We ran rev-vdW-DF2 on matlockite-type SrIF and found that its density is 4.87 g/cm³ and its energy above competing phases is -52 meV/atom.
We ran r2SCAN+rVV10 on Br4 Cl2 Mg3 in #74 and found that its magnetic moment is 0.0 μB per atom.